Bi$_4$Ca$_4$RbKCs$_2$ (I4mm)
functional: MS2
remark: doubtful: it includes the strain energy of another functional's geometry
energy of mixing from CsRbCa2Bi2 and CsKCa2Bi2 in the P4mm structure: 0.101 meV/atom